| Compound | Space group | System | Theory | Result |
|---|---|---|---|---|
| Cu2IrAg | C2/m | - | LDA | electronic DOS in a window of about ±0.2 eV centered on the Fermi energy 0.662 states/eV per atom; mean Fermi velocity ⟨v_F⟩ 4.007 10⁵ m/s |
| Ge3 Sn5 | P-43m, No. 215 | +2.4% (001) biaxial strain, out-of-plane dimension fixed | PBE | electronic DOS in a window of about ±0.2 eV centered on the Fermi energy 0.099 states/eV per atom; strain energy E_s 10.27 meV atom⁻¹; direction-averaged in-plane stress σ_ip (positive for tension) 1.997 GPa |
| Rh1 Ru2 | Cmcm, No. 63 | biaxially strained by -1% in the (100) plane | r2SCAN | electronic DOS in a window of about ±0.2 eV centered on the Fermi energy 0.800 states/eV per atom; strain energy E_s 5.928 meV atom⁻¹; direction-averaged in-plane stress σ_ip (positive for tension) -6.880 GPa |
| C1 N3 V4 | P3m1, No. 156 | under uniaxial strain of -2.25% in the [11-20] direction, other dimensions fixed | PBE | electronic DOS in a window of about ±0.2 eV centered on the Fermi energy 0.707 states/eV per atom; strain energy E_s 4.476 meV atom⁻¹; uniaxial stress (tension positive) -5.768 GPa |